DFT results

Calculations on Na<sub>3</sub>PtH<sub>4</sub> in Cmcm, orthorhombic with r²SCAN yield a mean Bader charge on sodium atoms of 0.80 e, a mean Bader charge on platinum atoms of -0.78 e and a mean Bader charge on hydrogen atoms of -0.41 e. With r²SCAN, we obtain for La<sub>6</sub>RhAu<sub>2</sub>C in P2<sub>1</sub>/c, monoclinic a mean Bader charge on lanthanum atoms of 1.28 e, a mean Bader charge on rhodium atoms of -1.71 e, a mean Bader charge on gold atoms of -1.98 e and a mean Bader charge on carbon atoms of -2.02 e. With r²SCAN, we obtain for BaYMn2S5 in P4/mmm a mean Bader charge on barium atoms of 1.56 e, a mean Bader charge on yttrium atoms of 2.07 e, a mean Bader charge on manganese atoms of 1.26 e and a mean Bader charge on sulfur atoms of -1.23 e. Calculations on NbRh<sub>4</sub>Ga<sub>5</sub> in P4/mmm, tetragonal with r²SCAN yield a mean Bader charge on niobium atoms of 0.63 e, a mean Bader charge on rhodium atoms of -0.69 e and a mean Bader charge on gallium atoms of 0.43 e.